First-principles data

Formula, Symmetry, Case, Functional, Remark, Vacuum work function [eV], lab value
K₂NbCl₂Br₄, C2/m, "(001) surface plane, 11.8 Å thick", LDA, doubtful, 4.49, -
Y₂PtIn, P4/mmm, "(110) surface plane, 12.5 Å thick", HSE06, -, 3.40, -
Mg₂Zn₃Al₂, C2/m, "(010) surface plane, 10.2 Å thick", optB88-vdW, -, 4.43, -
AuCuIn₄, P4/mmm, "(101) surface plane, 14.8 Å thick", HSE06, -, 4.03, -
Co₂PtNiCu₄, P3m1, "(112̄0) surface plane, 5.1 Å thick", optB88-vdW, -, 4.52, -
SnGe₂Te₆, C2/c, "(110) surface plane, 8.7 Å thick", LDA, -, 5.36, -
Ir₂PdSi₂, P4/mbm, "(100) surface plane, 10.5 Å thick", HSEsol+SOC, -, 5.13, -
MgGa, P-6m2, "(11-20) surface, 6.3 Å film", rev-vdW-DF2, -, 3.54, -
Au₄CuGa, Cmmm, "(010) surface plane, 10.9 Å thick", HSE06, -, 4.91, -
orthorhombic GdTiO₃, -, "(100) surface plane, 11.2 Å thick", r2SCAN, doubtful, 3.16, -
CaIr₂In₇, I4/mmm, "(100) surface plane, 9.1 Å thick", HSE06, -, 4.03, -
HfAgCuIn, F4̄3m, "(110) surface plane, 9.2 Å thick", optB88-vdW, -, 4.74, -
cobalt monogermanide, Pnma, "(100) surface plane, 5.4 Å thick", r2SCAN, -, 4.83, -
Ga₂AsSb, P2₁, "(100) surface plane, 11.4 Å thick", HISS+SOC, -, 4.66, -
Sc₆AsS₅, C2/m, "(010) surface plane, 16.5 Å thick", rev-vdW-DF2, -, 3.20, -
Ru₂CuAl₃, P4/mmm, "(110) surface plane, 8.6 Å thick", r2SCAN, -, 4.77, -
Ir₂CoAl, -, "(11-20) film, ca. 8 Å thick", PBEsol, -, 4.67, -
AgCu₂Al, Pmmn, "(100) surface plane, 4.3 Å thick", HSE06, -, 4.33, -
dinickel silicide, P6̄2m, "(101̄0) surface plane, 5.5 Å thick", PBEsol, -, 5.05, Ni2Si (Pnma): work function 4.94 eV
Au₈Zn₂Sn, C2/m, "(100) surface plane, 14.1 Å thick", HSE06, -, 4.86, -
TaCo₂Ni, -, "(0001) film, roughly 12 angstroms thick, using the ordered phase's crystallographic axes, outermost cobalt atoms replaced by ruthenium", PBEsol, -, 5.31, -
Ga2TeSe, -, "neutral Ga-on-Te antisite in a sheet, 32-atom cell", PBEsol, doubtful, 4.78, -
Cd4SnSe5, I4/mmm, "(100) surface, 6.0 Å film", PBEsol, -, 4.65, -
Y₅Bi₄S, I4/m, "(001) surface plane, 9.2 Å thick", HSE03, -, 3.45, -
AuO, I4₁/a, "(110) surface plane, 7.2 Å thick", PBEsol, -, 6.13, -
CaRuNiSi2, I-4m2, "(100) surface, 5.9 Å film", r2SCAN, -, 4.22, -
ScIrGa, Pnma, "(001) surface plane, 15.0 Å thick", HSE06, -, 4.44, -
BaMo₃Te₃, -, "(0001) film, ca. 11 Å thick", PBEsol, -, 3.35, -
Mg2NbPd3, P4/mmm, "(110) surface, 8.2 Å film", r²SCAN+D3(BJ)-ATM, -, 4.18, -
Cu3Au-type Pt₃Sn, -, "(111) surface plane, 6.9 Å thick", PBEsol, -, 5.15, -
Sc₂TaNbGe₂, -, "(001) film, ~15 Å thick, outermost Sc replaced by Ti", HISS, doubtful: the result may owe much to the strain of another method's geometry, 3.94, -
WPd4, R-3m, "(10-11) surface, 7.1 Å film", PBEsol, -, 4.93, -